Calculated properties

Formula & Symmetry & System & Theory & Remark & Surface energy [J/m2] \\
\hline
SrAg2Te2 & C2/c & (001) surface, 10.1 Å film & DFT (LDA) & doubtful: it includes the strain energy of another functional's geometry & 0.3 \\
rhombohedral Cd2Zn3STe4 & R3m & (11-20)-oriented surface, 4.3 Å thick film & r2SCAN+rVV10 & - & 0.3 \\